Simulation summary

Within DFT (PBE), NbSiC2 (P63mc) (remark: doubtful: it includes the strain energy of another functional's geometry) is found to have a ΔE$_f$ of 0.12 eV per atom. Within DFT-LDA, MoSSe (No. 8) (remark: doubtful: it includes the strain energy of another functional's geometry) is found to have a ΔE$_f$ of -0.90 eV per atom. A free-standing 2D crystal of Ga$_2$SeTe (No. 156) (number of layers: 1) was studied in PBE+D3(BJ), where its ΔE$_f$ equals -0.35 eV per atom. rutile germanium(IV) oxide was studied in DFT (r2SCAN), where its ΔE$_f$ equals -1.86 eV per atom. In experiments on GeO2 (P42/mnm), the formation enthalpy is -138.7 kcal/mol (tetragonal, 298 K). perovskite magnesium metagermanate (No. 62) was studied in DFT-LDA (remark: doubtful: it includes the strain energy of another functional's geometry), where its ΔE$_f$ equals -2.48 eV per atom. When MgGeO3 (phase not stated) is measured, the formation enthalpy is -1208.3 kJ/mol (298 K). Within DFT (PBEsol), Ga2Al2Sb3P (P3m1) is found to have a ΔE$_f$ of -0.15 eV per atom. HfO$_6$Pb$_2$Zr (No. 44) was studied in DFT (PBEsol), where its ΔE$_f$ equals -2.61 eV per atom. MgZnCd2O4 (Amm2) was studied in DFT (PBEsol), where its ΔE$_f$ equals -1.52 eV per atom. Within optB88-vdW, GeSe$_4$Sn (No. 10) (remark: doubtful: it includes the strain energy of another functional's geometry) is found to have a ΔE$_f$ of -0.20 eV per atom. GeSi$_3$Sn$_2$ (No. 156) was studied in PBE+D3 (remark: doubtful: it includes the strain energy of another functional's geometry), where its ΔE$_f$ equals 0.15 eV per atom. Within DFT-LDA, NbMo2 (P-3m1) (remark: doubtful: it includes the strain energy of another functional's geometry) is found to have a ΔE$_f$ of -0.07 eV per atom. Within PET-OMat-S (machine-learned potential), Fe2Ni2AsP (R-3m) is found to have a ΔE$_f$ of -0.27 eV per atom.